HSE06 + SOC run on Ga0.25In0.75As/Al0.4375In0.5625As heterostructure, coherently strained to (001)-oriented InP finished: electron barrier from the first layer into the second = 0.558 eV, hole barrier from the first layer into the second = 0.287 eV, calculated first layer's gap = 0.448 eV, calculated second layer's gap = 1.293 eV
HSE06 + SOC run on Mg0.875Hg0.125Se/ZnTe0.75Se0.25 heterostructure, coherently strained to (001)-oriented MgS0.0625Se0.9375 finished: electron barrier from the first layer into the second = 0.554 eV, hole barrier from the first layer into the second = -1.324 eV, calculated first layer's gap = 2.633 eV, calculated second layer's gap = 1.863 eV